Within HSE06, a substitutional Mo impurity at the Ge site (MoGe) in ordered Ge$_{0.25}$Si$_{0.75}$ (space group P-4m2) (an ordered alloy) is found to have a closest molybdenum–silicon distance, charge state 0 of 2.44 Å, a Mo off-site displacement, q = 0 of 0.06 Å, a closest molybdenum–silicon distance, charge state -1 of 2.40 Å and a Mo off-site displacement, q = -1 of 0.03 Å. Within HSE06, a substitutional Mo impurity at the C site (MoC) in 4H-SiC (space group P6$_{3}$mc) (on the 2b site with 4 Si neighbours at a mean 1.88 Å) is found to have a closest molybdenum–silicon distance, charge state 0 of 2.19 Å, a Mo off-site displacement, q = 0 of 1.10 Å, a closest molybdenum–silicon distance, charge state -1 of 2.23 Å and a Mo off-site displacement, q = -1 of 1.11 Å.